orthorhombic YBO2Se (Cmc2_1), S atom occupying an O lattice site (next to 2 B), 1 in 12 | MACE-MPA-0 (machine-learned potential) | substitution energy E_sub: 4.33 eV
monoclinic Ag4Al (C2/m), Au atom occupying an Ag lattice site, 1 in 24 | SevenNet-0 (machine-learned potential) | substitution energy E_sub: -0.34 eV
monoclinic Ag2Al2S3Te (C2), As atom occupying a S lattice site (site 1 of 2), 1 in 12 | r2SCAN+rVV10 (remark: doubtful: it includes the strain energy of another functional's geometry) | substitution energy E_sub: 2.30 eV
Ti10Ge7 (P-31m), Mn substituting for Ti (site 2 of 3), 1 in 20 | r2SCAN | substitution energy E_sub: 0.94 eV
Ge2SiN4 (R3m), B substituting for Si (4-fold site), 1 in 4 | PBEsol | substitution energy E_sub: 3.68 eV
rhombohedral AgInSe2 (R-3m), Pb atom occupying an In lattice site, 1 in 7 | PBEsol | substitution energy E_sub: 0.09 eV
hexagonal TaNbC2 (P-6m2), N atom occupying a C lattice site (next to 3 Nb and 2 Ta), 1 in 16 | LDA (remark: doubtful: it includes the strain energy of another functional's geometry) | substitution energy E_sub: -2.23 eV
Sn3ZnO4 (Amm2), Sb substituting for Zn (site 1 of 2), 1 in 4 | LDA (remark: doubtful: it includes the strain energy of another functional's geometry) | substitution energy E_sub: 0.62 eV
YCo2P2 (P-3m1), C substituting for P, 1 in 12 | r2SCAN+SOC (remark: doubtful: it includes the strain energy of another functional's geometry) | substitution energy E_sub: 2.54 eV
monoclinic In4SSe2Te3 (Cm), Bi atom occupying a Te lattice site (site 1 of 3), 1 in 9 | LDA (remark: doubtful: it includes the strain energy of another functional's geometry) | substitution energy E_sub: 0.80 eV
monoclinic Ga7P4As3 (Cm), Si atom occupying a Ga lattice site (site 7 of 7), 1 in 14 | PBEsol (remark: doubtful) | substitution energy E_sub: 1.24 eV
orthorhombic La3B2N4 (Immm), O atom occupying a N lattice site, 1 in 16 | HSE06 | substitution energy E_sub: -2.80 eV